Simulation summary

- tetragonal lithium strontium orthosilicate (No. 121): HSE06 volume 11.2 Å³ per atom
- tetragonal Zn3Al2 (No. 139): PET-OMAD-S (machine-learned potential) elastic constant C44 11.45 GPa, Poisson's ratio (Hill average) 0.384, longitudinal speed of sound in a polycrystal 4.479 km/s, transverse speed of sound in a polycrystal 1.944 km/s, elastic Debye temperature 264.9 K
- monoclinic NiPtAg2O4 (No. 10), uniaxial strain ε = +3% along [010]: HSE06 (remark: without LO-TO splitting) highest zone-center phonon 732 cm⁻¹
- HfIn2Zn (I-4m2): PBEsol (remark: without LO-TO splitting) highest zone-center phonon 175 cm⁻¹
- tetragonal ordered Mg0.5Cd0.5S (No. 122): HSE06+BSE refractive index at 589 nm with excitons 2.436
- tetragonal Ti2Rh (No. 139), +1% isotropic strain within the (100) plane: PBEsol (remark: without LO-TO splitting) highest zone-center phonon 339 cm⁻¹
- GeSiS2Se2 (C2): PBEsol calculated smallest direct gap 1.719 eV
- hexagonal chromium disilicide, under 10 GPa pressure: LC-ωPBE calculated band gap 5.89 eV; vs observed: CrSi2 (C40, P6222) at ambient pressure: band gap = 0.35 eV (thermal gap, resistivity and Hall effect)
- tetragonal Nb2PtPd (No. 139), in the Nb2PtNi lattice: LDA calculated band gap 0.00 eV
- tetragonal K2Ti2F4Br3Cl (No. 107): PBEsol magnetic moment 0.17 μB per atom
- cubic Ba2GaNbO6 (No. 225): r2SCAN volume 13.1 Å³ per atom
- SrAgGaGe2 (I-4m2): optB86b-vdW volume 21.9 Å³ per atom
- BaSr2CaSe4 (Cmmm), +1.5% biaxial strain in the (010) plane, other dimensions held: PBEsol static dielectric constant 13.0
- Ta2NbIr (P4/mmm): PBEsol density of states within about 0.2 eV of the Fermi level 0.676 states/eV per atom, mean Fermi velocity 4.411 10⁵ m/s, shear modulus (Hill average) 91.55 GPa, Young's modulus (Hill average) 244.6 GPa, elastic constant C11 359.7 GPa, elastic constant C12 196.6 GPa
- orthorhombic B2NP (No. 26): PET-OMAD-S (machine-learned potential) (remark: without LO-TO splitting) highest zone-center phonon 912 cm⁻¹
- tetragonal Zr4PtCu (No. 97): PET-OMAD-S (machine-learned potential) (remark: without LO-TO splitting) highest zone-center phonon 242 cm⁻¹